| Formula | Case | Functional | Remark | Result |
|---|---|---|---|---|
| amorphous Ga-Zn-O with Ga:Zn = 1:2 | Zn atom (bonded to 5 O; 3.90 Å from the defect) at an O vacancy holding one H (charge +1; as H on metal; the missing O was bonded to 1 Ga and 3 Zn; nearest metals Ga at 1.7 Å, Zn at 2.2 Å, Zn at 2.3 Å, Zn at 2.6 Å and Zn at 3.4 Å) | LAK on r2SCAN geometries | such values missed their lab check; a learned potential made the glass | ⁶⁷Zn NQCC (C_Q) -23.9 MHz |
| amorphous In-Zn-O with In:Zn = 1:2 | Zn atom (neighbours O at 2.00, 2.02 and 2.06 Å; H at 1.61 Å; nearest metal Zn at 3.07 Å; 1.61 Å from the defect) at an O vacancy with one H 2.4 Å away (charge -1; as H on metal; the missing O was bonded to 2 In and 2 Zn; the metals nearest to the vacant site are In at 1.8 Å, Zn at 2.2 Å, In at 2.4 Å, Zn at 2.4 Å and Zn at 3.5 Å) | LAK on r2SCAN geometries | such values missed their lab check; a learned potential made the glass; it may ionize in a larger cell; metals trap two of the electrons, and in HSE06 such forms are almost never as stable as charge +1; the sign means little, as η is near 1 | ⁶⁷Zn NQCC (C_Q) 18.5 MHz; EFG asymmetry parameter η 0.91 |